LDA run on monoclinic CsTaAsPO8 (space group Cm, no. 8) (remark: doubtful) finished: hole mass (harmonic mean over directions) = 4.261 m_e
LDA+SOC run on trigonal TeAsCl (space group P3m1, no. 156), freestanding sheet, 1L finished: hole mass (harmonic mean over directions) = 0.887 m_e
r2SCAN run on In2Ga3P4As (space group Imm2) finished: hole mass (harmonic mean over directions) = 0.195 m_e
HSE06 run on monoclinic NaSnF2Br (space group P2_1/m, no. 11) finished: hole mass (harmonic mean over directions) = 1.306 m_e